r²SCAN+D3(BJ) gives BiSb₃Se₃Te₃ in Cm, no. 8 an E_mix (ref. Sb₄Se₃Te₃ and Bi₄Se₃Te₃, both C2/m) of -0.633 meV per atom.